[RPA@r2SCAN] HfVMo2N2 in Amm2, orthorhombic: formation enthalpy = -0.63 eV per atom
[PET-OMat-S (machine-learned potential)] Ni3Pt2Ga in Cmmm, orthorhombic: formation enthalpy = -0.28 eV per atom
[SevenNet-0 (machine-learned potential)] Zr6N in P-31m: formation enthalpy = -0.56 eV per atom
[MACE-MPA-0+D3(BJ) (machine-learned potential)] NaTlHg2Sb2 in P-3m1, trigonal: formation enthalpy = -0.12 eV per atom